Simulation summary

We ran r2SCAN+SOC on a neutral W vacancy (next to 4 Mo and 4 W) in W5Mo2 in R-3m (28-atom cell, W-rich) (remark: doubtful: it includes the strain energy of another functional's geometry) and found that its energy of formation is 3.46 eV.
When antimony at the selenium position (site 1 of 2) in Pb7S2Se3Te2 in #2 (site fraction 1/6) is calculated with BLYP, the calculated width of the largest electronic gap close to E_F is 0.418 eV and the calculated energy of the lowest unoccupied state relative to the highest occupied state is 0.000 eV.